Computed values

According to RPBE at r²SCAN's lattice, Ti incorporated on the Si sublattice adjacent to a C self-interstitial in 4H-SiC (4H polytype, charge -1, Cs symmetry, local vibrational mode: the 3rd highest of 3, mostly of atoms other than the defect's C, in a phonon gap) (remark: its lab check passed, but had no case like this) has an ω_harm of 661 1/cm.